DFT results

HSE06 predicts that tin carbide in #156 (+2.4% (0001) biaxial strain) has a theoretical min. direct gap of 1.297 eV.